Computed values

At the ωB97X-D3(BJ) level, the abstraction reaction AlCl3 + CH3 → AlCl2 + CH3Cl in the gas phase shows a doublet TS entropy relative to isolated reactants (T = 298 K, p = 1 bar) of -118.9 J/(mol K) and a zero-point energy of the doublet transition state relative to the separated reactants of 13.1 kJ mol⁻¹.

At the harmonic transition-state theory on RPBE//rev-vdW-DF2 level, the reaction RuF2* + H* → RuF* + HF* on Al-terminated RuAl(100) (remark: only an estimate, as no saddle converged) shows a log10 of the forward rate coefficient in s⁻¹ per surface site at 200 °C, for unit coverages of the reactants of -2.0, a log10 of the forward rate coefficient in s⁻¹ per surface site at 300 °C, for unit coverages of the reactants of 0.8, a log10 of the forward rate coefficient in s⁻¹ per surface site at 400 °C, for unit coverages of the reactants of 2.8 and a log10 of the reverse rate coefficient in s⁻¹ per surface site at 300 °C, for unit coverages of the reacting species of 9.8.

According to DFT-LDA, Ti-site co-substituted SrTiO3 perovskite (1 Ga + 1 Nb, 4-f.u. cell) (most stable configuration found, fully relaxed, P4/m symmetry, pseudocubic a ≤ b ≤ c) (remark: the same calculation in PBEsol on the r2SCAN+rVV10 structure missed its lab check) has an electronic contribution to the permittivity along a of 5.52, a high-frequency dielectric constant along b of 5.52 and a cc component of the high-frequency dielectric tensor ε∞ of 5.57.

At the RPBE ΔSCF on r2SCAN+rVV10 geometries level, a Zr atom (bonded to 4 N) of gaseous tetrakis(dimethylamido)zirconium (Zr(NMe2)4) (gas phase, single molecule) (remark: its lab check passed, but lacked some of these elements; less sure for a transition metal in a compound) shows a ΔEB(Zr 3d5/2) relative to Zr bound to 4 Cl in ZrCl4(g) of -3.96 eV.

According to r2SCAN+rVV10, one Nb atom on free-standing graphene with a six-atom hole (one ring) whose 6 rim atoms each carry one F (remark: this method missed its lab check; a lower state that displaces an atom of the sheet isn't counted) has a binding energy at the most stable site, relative to the free atom (positive = bound) of 1.70 eV, an energy at the most stable site relative to bulk Nb of 5.06 eV and an energy change from an adatom on the pristine sheet to the most stable site of -0.46 eV.

According to r2SCAN+rVV10, NH2 adsorbate on a bare m-HfO2(-111) slab (intact molecule, surface coverage 0.76 nm^-2) has an E_def(surface) of 0.25 eV, an E(adsorbate in adsorbed geometry) − E(relaxed free adsorbate) of 0.04 eV, an interaction energy of the deformed adsorbate and surface of -1.65 eV, an E_ads,nl (nonlocal dispersion part of the adsorption energy) of -0.14 eV, a ΔE_ZPE on adsorption of 0.15 eV and a highest harmonic vibrational frequency of the adsorbate of 3529 1/cm.

According to RPBE//rev-vdW-DF2, the reaction Al(C2H5)2(MeCp)* → Al(C2H5)2* + (MeCp)* on Al/Sc-terminated Al3Sc(111) (remark: this method puts whole depositions too far uphill) has a reaction energy relative to isolated adsorbed species, without coadsorbate interactions of -1.11 eV.

According to transition-state theory on r2SCAN+rVV10, isopropanol adsorbed on amorphous SiO2 film surface with an areal OH density of 4.1/nm² (1.45 nm² supercell) (remark: not checked against measurements; one patch of a glass that a learned potential made; the slab has a lower form) has an Arrhenius Ea for molecular desorption at 250 °C of 0.99 eV, a log10 of the prefactor of molecular desorption in s⁻¹ at 250 °C of 17.3, a log10 k_des (k_des in s⁻¹) for desorption of the intact molecule at 150 °C of 5.5, a log10 k_des (k_des in s⁻¹) for desorption of the intact molecule at 250 °C of 7.8, a log10 k_des (k_des in s⁻¹) for desorption of the intact molecule at 350 °C of 9.3 and a log10 k_des (k_des in s⁻¹) for desorption of the intact molecule at 450 °C of 10.4.

According to r2SCAN+rVV10, one Co atom on free-standing pristine monolayer 1T-ZrS2 (remark: this method missed its lab check) has a binding energy at the most stable site, relative to the free atom (positive = bound) of 3.80 eV, a penetration transition-state energy vs. free atom of -1.60 eV, an energy at the most stable site relative to bulk Co of 1.09 eV and a relative energy of the pass-through transition state (zero: Co atom in its bulk) of 3.30 eV.

According to scalar-relativistic r2SCAN, an isolated pair of neutral Ru and Ag atoms (lowest electronic state found) has a gap from the lowest to the next electron configuration found with the atoms 0.9 Å apart of 0.81 eV, a gap from the lowest to the next electron configuration found with the atoms 1.2 Å apart of 0.92 eV, a gap from the lowest to the next electron configuration found with the atoms 1.3 Å apart of 0.69 eV, a gap from the lowest to the next electron configuration found with the atoms 1.4 Å apart of 0.38 eV, a gap from the lowest to the next electron configuration found with the atoms 1.5 Å apart of 0.13 eV and a gap from the lowest to the next electron configuration found with the atoms 1.6 Å apart of 0.03 eV.

According to HSE06 ΔSCF on r2SCAN+rVV10 geometries, a surface Ga atom (bonded to 3 O, and to C of the adsorbate; 1.1 Å below the adsorbate-free surface's top heavy atom) beside intact adsorbed CF2 on am-InGaZnO4 with a surface OH concentration of 6.9 per nm² (adsorbed at an areal density of 0.86/nm²) (remark: its lab check passed, but had no case like this; one small patch, and a learned potential made the glass; the surface is metastable, as it has a lower form; its calibration, in a metal, may not carry over; a bond of the surface opens) has a Ga 2p3/2 core-level binding energy (CLBE, from the surface's pre-adsorption vacuum level, aligned to one measured peak) of 1122.25 eV.

At the r2SCAN (VASP) level, Sc on Si's site at the quadruple Shockley stacking fault (4,4) on (0001) in SiC [P63mc] (4H polytype, Zhdanov numbers counted towards the Si face, charge -1) shows a Bader charge of Sc at the site nearest the fault plane of 1.7 e, a distance from Sc on the site closest to the fault plane to its nearest C neighbor of 2.103 Å, an off-center displacement of Sc at the site closest to the fault plane of 0.00 Å, a Bader charge of Sc far from the fault of 1.7 e, a shortest nearest-neighbour distance d(Sc–C) at a site remote from the fault of 2.107 Å and a Sc off-site displacement (far from the fault plane) of 0.07 Å.